Calculations on C20H14CuN10O14S4 (#2) with r²SCAN+rVV10 shifted to the HSE06 gap yield a refractive index at long wavelengths of 1.89, an electronic permittivity of 3.59, a refractive index at 589 nm of 1.99, a birefringence at long wavelengths of 0.278, a birefringence at 589 nm of 0.349 and an onset of direct absorption at 1 per μm of 2.88 eV.
With r²SCAN shifted to the HSE06 gap, we obtain for Cs2YbF5 (C2/m) a refractive index at long wavelengths of 1.42, an electronic permittivity of 2.02, a refractive index at 589 nm of 1.43, a birefringence at long wavelengths of 0.010, a birefringence at 589 nm of 0.010 and a Abbe number of 150.
With r²SCAN+rVV10 shifted to the HSE06 gap, we obtain for KRhH2F8 (#2) a refractive index at long wavelengths of 1.64, an electronic permittivity of 2.69, a refractive index at 589 nm of 1.71, a birefringence at long wavelengths of 0.134, a birefringence at 589 nm of 0.174 and an onset of direct absorption at 1 per μm of 3.08 eV.
Calculations on Tl3La3NpS8 (#166) with r²SCAN+rVV10 shifted to the HSE06 gap yield a refractive index at long wavelengths of 2.40, an electronic permittivity of 5.77, a refractive index at 589 nm of 2.56, a birefringence at long wavelengths of 0.044, a birefringence at 589 nm of 0.063 and an onset of direct absorption at 1 per μm of 2.99 eV.
Calculations on K3CoRh2Se6 (C2/m) with r²SCAN shifted to the HSE06 gap yield a refractive index at long wavelengths of 3.04, an electronic permittivity of 9.27, a refractive index at 589 nm of 4.11, a birefringence at long wavelengths of 0.643, a birefringence at 589 nm of 1.327 and an onset of direct absorption at 1 per μm of 1.98 eV.
With r²SCAN+rVV10 shifted to the HSE06 gap, we obtain for KMgAsSe3 (#11) a refractive index at long wavelengths of 2.80, an electronic permittivity of 7.83, a refractive index at 589 nm of 3.50, a birefringence at long wavelengths of 0.663, a birefringence at 589 nm of 1.481 and an onset of direct absorption at 1 per μm of 2.02 eV.
With r²SCAN+U+rVV10 shifted to the HSE06 gap, we obtain for In2TiF6 (C2/m) a refractive index at long wavelengths of 1.99, an electronic permittivity of 3.97, a refractive index at 589 nm of 2.19, a birefringence at long wavelengths of 0.248, a birefringence at 589 nm of 0.443 and an onset of direct absorption at 1 per μm of 2.37 eV.
With r²SCAN+rVV10 shifted to the HSE06 gap, we obtain for NaB3H8 (#31) a refractive index at long wavelengths of 1.67, an electronic permittivity of 2.78, a refractive index at 589 nm of 1.69, a birefringence at long wavelengths of 0.074, a birefringence at 589 nm of 0.080 and a Abbe number of 47.
Calculations on Rb2ZnSeS (P21/m) with r²SCAN+rVV10 shifted to the HSE06 gap yield a refractive index at long wavelengths of 1.97, an electronic permittivity of 3.90, a refractive index at 589 nm of 2.09, a birefringence at long wavelengths of 0.225, a birefringence at 589 nm of 0.352 and an onset of direct absorption at 1 per μm of 2.32 eV.
Calculations on Tl2GeF6 (#164) with r²SCAN shifted to the HSE06 gap yield a refractive index at long wavelengths of 1.72, an electronic permittivity of 2.95, a refractive index at 589 nm of 1.75, a birefringence at long wavelengths of 0.023, a birefringence at 589 nm of 0.025 and a Abbe number of 39.
With r²SCAN shifted to the HSE06 gap + SOC, we obtain for RbBiSeS (#160) a refractive index at long wavelengths of 2.97, an electronic permittivity of 8.80, a refractive index at 589 nm of 3.81, a birefringence at long wavelengths of 0.355, a birefringence at 589 nm of 0.907 and an onset of direct absorption at 1 per μm of 1.76 eV.
Calculations on C5H12ClNO (#14) with r²SCAN+rVV10 shifted to the HSE06 gap yield a refractive index at long wavelengths of 1.62, an electronic permittivity of 2.62, a refractive index at 589 nm of 1.63, a birefringence at long wavelengths of 0.057, a birefringence at 589 nm of 0.061 and a Abbe number of 63.
Calculations on Na3Ba3As2P (P-62m) with r²SCAN+rVV10 shifted to the HSE06 gap yield a refractive index at long wavelengths of 2.76, an electronic permittivity of 7.64, a refractive index at 589 nm of 3.39, a birefringence at long wavelengths of 0.008, a birefringence at 589 nm of 0.209 and an onset of direct absorption at 1 per μm of 1.62 eV.
Calculations on Hf2ON2 (#1) with r²SCAN shifted to the HSE06 gap yield a refractive index at long wavelengths of 2.47, an electronic permittivity of 6.12, a refractive index at 589 nm of 2.57, a birefringence at long wavelengths of 0.016, a birefringence at 589 nm of 0.018 and a Abbe number of 21.
Calculations on Na3Sr2F7 (#139) with r²SCAN shifted to the HSE06 gap yield a refractive index at long wavelengths of 1.34, an electronic permittivity of 1.79, a refractive index at 589 nm of 1.34, a birefringence at long wavelengths of 0.003, a birefringence at 589 nm of 0.003 and a Abbe number of 72.
Calculations on CsKCa2Bi2 (#99) with r²SCAN+rVV10 shifted to the HSE06 gap yield a refractive index at long wavelengths of 2.62, an electronic permittivity of 6.88, a refractive index at 589 nm of 3.32, a birefringence at long wavelengths of 0.024, a birefringence at 589 nm of 0.172 and an onset of direct absorption at 1 per μm of 1.73 eV.
With r²SCAN shifted to the HSE06 gap, we obtain for huntite-type TmAl3(BO3)4 a refractive index at long wavelengths of 1.71, an electronic permittivity of 2.93, a refractive index at 589 nm of 1.73, a birefringence at long wavelengths of 0.060, a birefringence at 589 nm of 0.062 and a Abbe number of 81.
Calculations on CsAg2CeBr6 (R3) with r²SCAN+U shifted to the HSE06 gap yield a refractive index at long wavelengths of 1.88, an electronic permittivity of 3.52, a refractive index at 589 nm of 1.92, a birefringence at long wavelengths of 0.005, a birefringence at 589 nm of 0.007 and a Abbe number of 25.
With r²SCAN shifted to the HSE06 gap, we obtain for KIn2F8 (#12) a refractive index at long wavelengths of 1.59, an electronic permittivity of 2.53, a refractive index at 589 nm of 1.63, a birefringence at long wavelengths of 0.233, a birefringence at 589 nm of 0.298 and a Abbe number of 16.
With r²SCAN shifted to the HSE06 gap, we obtain for Sr2Ga2SiO7 (#4) a refractive index at long wavelengths of 1.70, an electronic permittivity of 2.87, a refractive index at 589 nm of 1.71, a birefringence at long wavelengths of 0.020, a birefringence at 589 nm of 0.021 and a Abbe number of 54.
Calculations on CaBi4Ti4O15 (Cmc21) with r²SCAN shifted to the HSE06 gap yield a refractive index at long wavelengths of 2.33, an electronic permittivity of 5.45, a refractive index at 589 nm of 2.42, a birefringence at long wavelengths of 0.057, a birefringence at 589 nm of 0.067 and a Abbe number of 23.
Calculations on CsNaPuBr6 (#163) with r²SCAN+rVV10 shifted to the HSE06 gap yield a refractive index at long wavelengths of 1.74, an electronic permittivity of 3.01, a refractive index at 589 nm of 1.81, a birefringence at long wavelengths of 0.039, a birefringence at 589 nm of 0.073 and an onset of direct absorption at 1 per μm of 2.38 eV.
With r²SCAN+rVV10 shifted to the HSE06 gap, we obtain for Na4Ra3P4 (Immm) a refractive index at long wavelengths of 2.71, an electronic permittivity of 7.35, a refractive index at 589 nm of 3.05, a birefringence at long wavelengths of 0.133, a birefringence at 589 nm of 0.183 and an onset of direct absorption at 1 per μm of 1.59 eV.
With r²SCAN shifted to the HSE06 gap, we obtain for CsCdAsO4 (#11) a refractive index at long wavelengths of 1.72, an electronic permittivity of 2.97, a refractive index at 589 nm of 1.75, a birefringence at long wavelengths of 0.045, a birefringence at 589 nm of 0.046 and a Abbe number of 42.